Ti2Ag (space group I4/mmm, #139) was studied in LAK, where its average DOS within approximately ±0.2 eV of the Fermi level equals 0.605 states/eV per atom and its mean Fermi velocity ⟨vF⟩ equals 3.746 10⁵ m/s.
Within r²SCAN, In4GaAs4Sb (space group R3m, #160) (remark: without LO-TO splitting) is found to have a highest phonon wavenumber at q = 0 (without LO–TO splitting) of 245 cm-1.
Within PET-OMat-S+D3(BJ) (machine-learned potential), Cd6Se5S (space group P31m) is found to have a mean atomic volume of 28.1 Å³/atom.
Within HSE06, ordered SrTe0.25S0.75 (space group Pm-3m, #221) is found to have a computed electronic band gap of 3.09 eV.
Within PET-OMAD-S (machine-learned potential), ordered Sn0.75Ge0.25O2 (space group Cmmm, #65) is found to have a mean atomic volume of 11.5 Å³/atom.
Within r²SCAN, Sr2MgAlIn2 (space group Cm, #8) (+0.75% [010] uniaxial strain) is found to have a lowest zone-center optical phonon frequency (negative if imaginary) of 65.05 cm-1.
YAgSeS (space group P3m1, #156) was studied in HSE06 (remark: without LO-TO splitting), where its highest phonon wavenumber at q = 0 (without LO–TO splitting) equals 325 cm-1.
Within PBEsol, MgCd4S2Se3 (space group R3m) (remark: without LO-TO splitting) is found to have a highest phonon wavenumber at q = 0 (without LO–TO splitting) of 312 cm-1.
Mg4RhNi (space group I422, #97) was studied in AM05 (remark: doubtful), where its average DOS within approximately ±0.2 eV of the Fermi level equals 0.459 states/eV per atom.
Cu2HgIn2S5 (space group Cm, #8) was studied in BEEF-vdW, where its mean atomic volume equals 23.4 Å³/atom.
CuAl (space group Pmma) was studied in PBEsol, where its isotropic aggregate VS equals 3.017 km s⁻¹ and its elastic-constant Debye temperature TD equals 427.8 K.
Within SOGGA, MgAg2SnS4 (space group P-42m, #111) is found to have an elastic-constant Debye temperature TD of 217.1 K.
CsMgSbBr6 (space group P312, #149) (P = 3 GPa) was studied in PET-OMat-S (machine-learned potential) (remark: without LO-TO splitting), where its highest phonon wavenumber at q = 0 (without LO–TO splitting) equals 263 cm-1.
Within B3LYP, KCoO2 (space group P4/nmm, #129) (biaxial ε∥ = +2%, (001) plane) (remark: not the ground state) is found to have a computed electronic band gap of 2.87 eV.
lead tetrafluoride (space group Fdd2, #43) (in the unit cell of ZrF4) was studied in r²SCAN, where its lowest zone-center optical phonon frequency (negative if imaginary) equals 41.71 cm-1, its mean electronic dielectric constant ε∞ equals 2.740 and its n∞ (orientational average) equals 1.655.
Sc3Al (space group I4/mmm, #139) was studied in LDA, where its computed electronic band gap equals 0.00 eV.